Calculated properties

crystal	symmetry	theory	cell volume per atom [Å^3/atom]
LiMgRhO4	#74	r2SCAN meta-GGA	10.8